Computed values

hexagonal UCoAl in P6̄2m, #189 was studied in r2SCAN meta-GGA, where its U 6d electron count per atom (filled states) equals 3.1, its occupied U 6d band center relative to the Fermi level equals -2.65 eV, its U 5f electron count per atom (filled states) equals 2.9, its occupied U 5f band center relative to the Fermi level equals -0.92 eV, its Co 3d electron count per atom (filled states) equals 7.8 and its occupied Co 3d band center relative to the Fermi level equals -2.01 eV.